* CH3CHOH adsorbed on Ru(0001) precovered with 0.6 cymene per nm², 1.59 nm² cell, cymene: p-cymene: r2SCAN+rVV10//rev-vdW-DF2 (remark: the same calculation in rev-vdW-DF2 missed its lab check on clean surfaces; the clean surface's cell may differ in width) ΔE_ads relative to the clean surface (positive = weaker adsorption) 0.15 eV